First-principles data

Formula; Space group; Theory; Result
Ag4Ga; I4/m; r2SCAN; avg. Im ε_inter for λ from 800 to 2500 nm 38
Hf2O(PO4)2; Cmce; HSE06; "calculated minimum direct band gap 6.89 eV; calculated band gap with SOC 6.71 eV; calculated minimum vertical band gap in the presence of SOC 6.86 eV"